* Si(100)-(2×1), with one F on each dimer atom, etch step (*Si)2(*SiF)SiF + H2O(g) + H2O(g) → (*Si)2(*SiF)Si(OH) + HF(g) + H2O(g) (H2O replacing F, with a second H2O as the proton's relay), 1.18 nm² cell: rev-vdW-DF2//r2SCAN+rVV10 (remark: not checked against measurements) pre-reaction coadsorption energy of the two molecules (negative values indicate binding) -1.06 eV, ΣE(isolated products) − ΣE(isolated reactants) 0.26 eV, energy change on forming the adsorbed products from the separated reactants -0.85 eV, E_des (both gaseous products together) 1.11 eV
* amorphous SiO2 with 4.1 OH per nm², etch step (*O)2Si(OH)2 + H2O(g) + H2O(g) → (*O)Si(OH)3 + *OH + H2O(g) (H2O breaking the Si-O back bond, with a second H2O as the proton's relay; once the site has reacted with 1 H2O), at the Si that starts bonded to O at 1.61, O at 1.63, O at 1.63 and O at 1.63 Å, whose 1.63 Å bond breaks, 1.45 nm² cell: HSE06-D3(BJ)//r2SCAN+rVV10 with a ωB97M-V cluster correction (remark: not checked against measurements; one patch of a glass that a learned potential made; one site of one small amorphous model; the surface is metastable, as it has a lower form) pre-reaction coadsorption energy of the two molecules (negative values indicate binding) -1.32 eV, ΣE(isolated products) − ΣE(isolated reactants) -0.23 eV, energy change on forming the adsorbed products from the separated reactants -0.72 eV, desorption energy of the gas-phase product 0.49 eV